DFT results

[LDA] W2Rh9Zn (space group P4/mmm), cobalt at the rhodium position (site 4 of 4), with 11.1% cobalt: mean density of states in a window of roughly ±0.4 eV centred on E_F = 0.863 states/eV per atom